DFT results

Crystal  Symmetry  Method  Remark  Result
BaInAu2Zn  I-4m2  MACE-MPA-0 (machine-learned potential)  -  G_H 15.56 GPa; modulus of elasticity (Hill average) 42.14 GPa; elastic stiffness c11 63.30 GPa; elastic stiffness c12 34.19 GPa; elastic stiffness c13 43.77 GPa; elastic stiffness c33 67.51 GPa
RuTaO4  I41md  DFT-PBEsol  doubtful  G_H 103.9 GPa; modulus of elasticity (Hill average) 275.4 GPa; elastic stiffness c11 577.7 GPa; elastic stiffness c12 46.09 GPa; elastic stiffness c13 191.6 GPa; elastic stiffness c33 356.2 GPa
Y2SSe2  Immm, #71  PET-OMAD-S (machine-learned potential)  -  G_H 28.84 GPa; modulus of elasticity (Hill average) 72.90 GPa; Poisson's ratio (Voigt–Reuss–Hill average) 0.264; polycrystalline longitudinal sound velocity 4.434 km/s; transverse acoustic velocity v_T in polycrystalline form 2.512 km/s; Debye characteristic temperature from elastic data 278.2 K
Ba2HfTaO6  P4/mmm, #123  MACE-MPA-0 (machine-learned potential)  -  G_H 78.16 GPa; modulus of elasticity (Hill average) 200.3 GPa; elastic stiffness c11 254.5 GPa; elastic stiffness c12 112.5 GPa; elastic stiffness c13 89.99 GPa; elastic stiffness c33 282.3 GPa
In2Al3As5  I-4m2, #119  DFT-PBEsol  -  G_H 33.51 GPa; modulus of elasticity (Hill average) 85.86 GPa; elastic stiffness c11 117.8 GPa; elastic stiffness c12 28.97 GPa; elastic stiffness c13 50.38 GPa
ZnCdHg2SeTe3  Pmm2, #25  DFT (LDA)  -  G_H 16.93 GPa; modulus of elasticity (Hill average) 45.68 GPa; ω_max(Γ) of the simulation cell 185.4 cm^-1; mixing energy relative to Cd2Hg2SeTe3 and Zn2Hg2SeTe3 in the Pmm2 structure 6.626 meV per atom; Poisson's ratio (Voigt–Reuss–Hill average) 0.349; polycrystalline longitudinal sound velocity 3.184 km/s
tetragonal PdO  P42/mmc, #131  PET-OMAD-S (machine-learned potential)  -  G_H 33.99 GPa; modulus of elasticity (Hill average) 95.48 GPa; elastic stiffness c11 212.8 GPa; elastic stiffness c12 98.61 GPa; elastic stiffness c13 162.7 GPa; elastic stiffness c33 325.3 GPa
ZrAuGa  F-43m, #216  DFT-PBEsol  -  G_H 52.36 GPa; modulus of elasticity (Hill average) 138.6 GPa; elastic stiffness c11 180.5 GPa; elastic stiffness c12 105.7 GPa; elastic stiffness c44 65.63 GPa
LaY3Pd4O10  Pm, #6  DFT-PBEsol  -  G_H 52.27 GPa; modulus of elasticity (Hill average) 140.8 GPa; ω_max(Γ) of the simulation cell 605.2 cm^-1; mixing energy relative to La2Pd2O5 and Y2Pd2O5 in the P42/m structure 5.197 meV per atom; Poisson's ratio (Voigt–Reuss–Hill average) 0.347; polycrystalline longitudinal sound velocity 5.543 km/s
Hg2ZnSeTe2  I-4m2, #119  DFT-PBEsol  -  G_H 16.49 GPa; modulus of elasticity (Hill average) 44.33 GPa; elastic stiffness c11 74.16 GPa; elastic stiffness c12 27.32 GPa; elastic stiffness c13 40.71 GPa; elastic stiffness c33 60.61 GPa
Sr2BeP2  Cmc21, #36  PET-OMat-S (machine-learned potential)  -  G_H 27.22 GPa; modulus of elasticity (Hill average) 67.85 GPa; Poisson's ratio (Voigt–Reuss–Hill average) 0.246; polycrystalline longitudinal sound velocity 4.956 km/s; transverse acoustic velocity v_T in polycrystalline form 2.876 km/s; Debye characteristic temperature from elastic data 325.6 K
SrCa3Au4As4  C2/m, #12  DFT-PBEsol  -  G_H 32.98 GPa; modulus of elasticity (Hill average) 85.06 GPa; ω_max(Γ) of the simulation cell 212.8 cm^-1; Poisson's ratio (Voigt–Reuss–Hill average) 0.290; polycrystalline longitudinal sound velocity 3.726 km/s; transverse acoustic velocity v_T in polycrystalline form 2.027 km/s
VP  P-6m2, #187  DFT-r2SCAN  -  G_H 114.3 GPa; modulus of elasticity (Hill average) 283.0 GPa; elastic stiffness c11 254.7 GPa; elastic stiffness c12 93.12 GPa; elastic stiffness c13 153.0 GPa; elastic stiffness c33 387.1 GPa
In3GaAsBi3  R3m, #160  DFT (LDA)  -  G_H 18.30 GPa; modulus of elasticity (Hill average) 48.29 GPa; elastic stiffness c11 70.77 GPa; elastic stiffness c12 34.69 GPa; elastic stiffness c13 27.98 GPa; elastic stiffness c33 78.52 GPa
CsNa2Au3  P4/mmm, #123  PET-OMat-S (machine-learned potential)  -  G_H 10.21 GPa; modulus of elasticity (Hill average) 25.97 GPa; elastic stiffness c11 26.25 GPa; elastic stiffness c12 15.03 GPa; elastic stiffness c13 10.70 GPa; elastic stiffness c33 48.77 GPa
BSi2P  I-42d  PET-OMAD-S (machine-learned potential)  -  G_H 83.99 GPa; modulus of elasticity (Hill average) 203.7 GPa; elastic stiffness c11 203.4 GPa; elastic stiffness c12 77.08 GPa; elastic stiffness c13 76.26 GPa; elastic stiffness c33 198.1 GPa
HfZrNbN2  R3m  PET-OMAD-S (machine-learned potential)  -  G_H 101.8 GPa; modulus of elasticity (Hill average) 263.4 GPa; elastic stiffness c11 366.0 GPa; elastic stiffness c12 114.8 GPa; elastic stiffness c13 148.4 GPa; elastic stiffness c33 356.7 GPa
RbNaPtH2  R3m, #160  MACE-MPA-0+D3(BJ) (machine-learned potential)  -  G_H 2.08 GPa; modulus of elasticity (Hill average) 6.01 GPa; elastic stiffness c11 28.33 GPa; elastic stiffness c12 24.59 GPa; elastic stiffness c13 14.00 GPa; elastic stiffness c33 21.49 GPa
AlPS2Te2  P1  DFT-PBEsol  -  G_H 10.89 GPa; modulus of elasticity (Hill average) 27.58 GPa; ω_max(Γ) of the simulation cell 491.3 cm^-1; Poisson's ratio (Voigt–Reuss–Hill average) 0.267; polycrystalline longitudinal sound velocity 2.980 km/s; transverse acoustic velocity v_T in polycrystalline form 1.681 km/s
Rb2NaAuO  P4/mmm  SevenNet-l3i5+D3(BJ) (machine-learned potential)  -  G_H 12.71 GPa; modulus of elasticity (Hill average) 31.54 GPa; elastic stiffness c11 43.18 GPa; elastic stiffness c12 5.44 GPa; elastic stiffness c13 9.84 GPa; elastic stiffness c33 46.86 GPa
VSi2C3  P3m1, #156  PET-OMat-S (machine-learned potential)  -  G_H 103.4 GPa; modulus of elasticity (Hill average) 264.0 GPa; elastic stiffness c11 385.0 GPa; elastic stiffness c12 106.4 GPa; elastic stiffness c13 96.57 GPa; elastic stiffness c33 406.8 GPa
SnTiF6  Fm-3m  PET-MAD-S 1.6 (machine-learned potential)  -  G_H 13.02 GPa; modulus of elasticity (Hill average) 35.85 GPa; elastic stiffness c11 113.2 GPa; elastic stiffness c12 15.89 GPa; elastic stiffness c44 3.00 GPa; Poisson's ratio (Voigt–Reuss–Hill average) 0.376
Ag2LaYSe4  P2/m, #10  MACE-MPA-0 (machine-learned potential)  -  G_H 14.05 GPa; modulus of elasticity (Hill average) 38.55 GPa; Poisson's ratio (Voigt–Reuss–Hill average) 0.372; polycrystalline longitudinal sound velocity 3.345 km/s; transverse acoustic velocity v_T in polycrystalline form 1.512 km/s; Debye characteristic temperature from elastic data 172.1 K
GaAl3As4  Cm  PET-OMAD-S (machine-learned potential)  -  G_H 35.17 GPa; modulus of elasticity (Hill average) 90.17 GPa; Poisson's ratio (Voigt–Reuss–Hill average) 0.282; theoretical Vickers hardness (H_v, empirical model) 5.310 GPa; polycrystalline longitudinal sound velocity 5.323 km/s; transverse acoustic velocity v_T in polycrystalline form 2.933 km/s